AuSn2Sr (#63) by r²SCAN -> net magnetic moment 0.00 μB per atom
AsCs3FeO5 (#46) by r²SCAN+U -> density 4.35 g/cm³, energy above competing phases 158 meV/atom
Al6MgTb (#225) by r²SCAN -> volume 18.3 Å³ per atom
KO3P (#62) by r²SCAN -> electronic permittivity by r2SCAN 2.20